tungsten(VI) oxide (WO₃) (P4̄2₁m, no. 113), hole transport | r2SCAN + spin-orbit coupling | S (600 K, doping 1e+18 cm⁻³): 742 uV/K | S (600 K, doping 1e+19 cm⁻³): 544 uV/K | S (600 K, doping 1e+20 cm⁻³): 346 uV/K | S (600 K, doping 1e+21 cm⁻³): 163 uV/K